tetragonal HfWO4 (P4/mmm), +3% (110) biaxial strain by RPBE -> V/N 11.1 A^3/atom
cubic LiCuTi4S8 (F-43m) by GFN1-xTB (tight binding) -> V/N 17.4 A^3/atom